DFT results

optPBE-vdW run on Ti-Ru-Pt-Al compound TiRu2PtAl2 (Cmmm) finished: ΔH_f = -0.87 eV per atom
r2SCAN+D3(BJ) run on lithium sulfide (LiS8) (C2/m) finished: ΔH_f = -0.23 eV per atom